DFT results

tetragonal Cs3Ca2Br2Cl5 (space group I4/mmm)
functional: r2SCAN+rVV10
bulk modulus B: 23 GPa

hexagonal Laves phase WBe2
functional: DFT-PBEsol
bulk modulus B: 227 GPa

triclinic NaNi17CuIn36Sn5 (space group P1)
functional: DFT-PBEsol
bulk modulus B: 88 GPa

Co6GeSi (space group R-3m)
functional: DFT-r2SCAN
bulk modulus B: 212 GPa

hexagonal AlTi6O3 (space group P6_3/mmc)
functional: DFT-r2SCAN
bulk modulus B: 185 GPa

trigonal Pd(SeO3)2 (space group P-3)
functional: r2SCAN+rVV10
bulk modulus B: 51 GPa

CrRuRh2InAs12 (space group P-1)
functional: DFT-r2SCAN
bulk modulus B: 117 GPa

KFe10GaGe2As2 (space group Pm)
functional: DFT-r2SCAN
bulk modulus B: 94 GPa

Ga4SeS3 (space group P63/mmc)
functional: r2SCAN+rVV10
bulk modulus B: 35 GPa

orthorhombic SrCaPb2O6 (space group Pmn2_1)
functional: DFT-r2SCAN
bulk modulus B: 126 GPa

tetragonal Ti4Au4N3 (space group P4/mmm)
functional: DFT-r2SCAN
bulk modulus B: 155 GPa

tetragonal MnNi2CdSb2 (space group I-42d)
functional: DFT-r2SCAN
bulk modulus B: 102 GPa

tetragonal Zr3Ni12In (space group P-4m2)
functional: DFT-r2SCAN
bulk modulus B: 189 GPa

hexagonal LiBaAs (space group P-6m2)
functional: DFT-r2SCAN
bulk modulus B: 37 GPa

orthorhombic InGaTe2 (space group Pbca)
functional: r2SCAN+rVV10
bulk modulus B: 24 GPa

rhombohedral TiPt6Sn (space group R-3m)
functional: DFT-r2SCAN
bulk modulus B: 237 GPa

orthorhombic FeB4O7 (space group Fdd2)
functional: r2SCAN+U
bulk modulus B: 233 GPa

tetragonal Ni2Ir3Zn3 (space group P4/mmm)
functional: DFT-r2SCAN
bulk modulus B: 220 GPa

hexagonal ZrCu2Zn3 (space group P6/mmm)
functional: DFT-r2SCAN
bulk modulus B: 132 GPa

rhombohedral TlGaO2 (space group R-3m)
functional: DFT-r2SCAN
bulk modulus B: 127 GPa

cubic Sr4Ti3GeO12 (space group Im-3m)
functional: DFT-r2SCAN
bulk modulus B: 191 GPa

bismuthinite (Bi2S3)
functional: DFT-r2SCAN
bulk modulus B: 28 GPa
experiment: bulk modulus 36.6 GPa

tetragonal Hf6Ga3Ge6SiTe2 (space group I-4m2)
functional: r2SCAN+rVV10
bulk modulus B: 106 GPa

NaIrS2 (space group R-3m)
functional: r2SCAN+rVV10
bulk modulus B: 81 GPa